We ran PET-OMAD-S (machine-learned potential) on ZrMoN$_{2}$ (zirconium molybdenum nitride) (P$\bar{6}$m2) and found that its volume is 10.7 Å³/atom.
We ran rev-vdW-DF2 on BSb (P3m1) and found that its volume is 18.3 Å³/atom.